First-principles data

The reaction O-H* + Ru(EtCp)(NC4H4) → O-Ru(EtCp)* + pyrrole (Ru(EtCp)(NC4H4) = (ethylcyclopentadienyl)(pyrrolyl)ruthenium) on amorphous SiO2 with 4.1 OH per nm² (1.45 nm² cell, gas at 10 Pa) was studied in transition-state theory on rev-vdW-DF2//r2SCAN+rVV10 (remark: this method missed its lab check on sticking probabilities; a lower path may exist; one patch of a glass that a learned potential made; the slab has a lower form), where its Arrhenius activation energy of the reaction from the adsorbed state (250 °C) equals 1.01 eV, its log10 of the rate constant of the reaction from the adsorbed state in s⁻¹ (250 °C) equals 2.9, its log10 of the reverse rate constant in s⁻¹ (250 °C) equals 9.6 and its log10 of the reaction probability per collision (250 °C) equals -5.6.